Calculated properties

amorphous SiO₂ with 4.1 OH per 100 Å² of surface, MoO2Cl2 adsorbed on a full inhibitor layer of phenylphosphonic acid (bound by PhPO3H2 + OH* → PC6H6O3* + H2O; 3.4 per nm²), less one molecule per cell,, simulation cell cross-section 1.45 nm² by optB88-vdW//r2SCAN+rVV10 (remark: not checked against measurements; one patch of a glass that a learned potential made; the slab has a lower form) -> energy of molecular adsorption, with negative values meaning bound -1.42 eV